DFT results

* Sc2PO in R-3m: N12 volume 13.9 Å³ per atom
* Ga4SiO8 in C2/m, +3% biaxial strain in the (001) plane: PET-OMAD-S (machine-learned potential) volume 11.0 Å³ per atom
* SrNiAuCd in R3m: HSE06 volume 23.8 Å³ per atom
* Rb2PdCdHgCl8 in Cm: mBEEF volume 30.0 Å³ per atom
* Rh2CuPb in Fm-3m: HSE06 volume 15.2 Å³ per atom
* ScGe2 in Cmcm, +3.6% uniaxial strain along [001]: PBEsol volume 18.1 Å³ per atom
* ordered PbSe0.25Te0.75 in P4/mmm, +1.5% biaxial strain in the (110) plane: MACE-MPA-0 (machine-learned potential) volume 35.1 Å³ per atom
* ordered AgGaS1.5Te0.5 in C2: MACE-MPA-0 (machine-learned potential) volume 24.4 Å³ per atom